Task: estimate the r2SCAN meta-GGA result for interstitial H in diamond-cubic Ge (Fd-3m) (at the measured lattice, charge +1, D3d symmetry, atom: the defect's H, with 2 Ge as neighbours).
Answer: Ge–H–Ge valence angle 180 °